Calculated properties

1. NpNbO6 [R-3]: DFT-HSE06 calculated band-gap energy 2.50 eV